Calculated properties

compound & symmetry & system & functional & ionization energy [eV] & experimental value \\
\hline
In$_{2}$TeSe$_{4}$ & I4/m & (110) surface plane, terminated by half a plane of Te over Se, from the bulk band edges & r2SCAN+rVV10 & 5.68 & - \\
monoclinic fergusonite LuNbO$_{4}$ & - & (010) surface plane, terminated by 2 O over Lu, from the bulk band edges & r2SCAN & 7.84 & - \\
CaZn$_{2}$N$_{2}$ & P$\bar{3}$m1 & (0001) surface plane, terminated by Zn over N, from the bulk band edges & HSE06 & 4.19 & - \\
Ba$_{2}$Al$_{6}$O$_{11}$ & Pnnm & (010) surface plane, terminated by Ba over 2 O, from the bulk band edges & r2SCAN & 3.95 & - \\
Mg$_{2}$TeSe & Cm & (11$\bar{3}$) surface plane, terminated by Mg$_{2}$TeSe over Mg$_{2}$TeSe, from the bulk band edges & r2SCAN+rVV10 & 6.01 & - \\
cubic double perovskite Rb2KBiF6 & - & (100) slab, F termination above 2 Rb, from the bulk band edges & HSE06 & 6.65 & - \\
CuTi2O5 & C2/c & (100) surface, ending in O over Ti, from the bulk band edges & HSE06 & 7.41 & - \\
RhPS & Pca2$_{1}$ & (001) surface plane, terminated by S over Rh, from the bulk band edges & r2SCAN & 5.72 & - \\
6H-Ba$_{3}$Cr$_{2}$WO$_{9}$ & P6$_{3}$/mmc & (11$\bar{2}$0) surface plane, terminated by 2 O over O, from the bulk band edges & HSE06 & 6.17 & - \\
Zn$_{2}$SnO$_{4}$ & P4$_{1}$22 & (100) surface plane, terminated by half a plane of Zn$_{2}$O$_{4}$ over ZnSn, from the bulk band edges & HSE06 & 7.14 & Zn2SnO4 (Fd-3m): ionisation energy 7.94 eV \\
Sr$_{2}$AgIrO$_{6}$ & P$\bar{1}$ & (010) surface plane, terminated by O over O and O, from the bulk band edges & r2SCAN & 5.37 & - \\
RbVO$_{2}$(SeO$_{4}$)·3H$_{2}$O & P2$_{1}$ & (10$\bar{1}$) surface plane, terminated by half a plane of Rb$_{2}$O$_{2}$ over H, from the bulk band edges & r2SCAN & 7.09 & - \\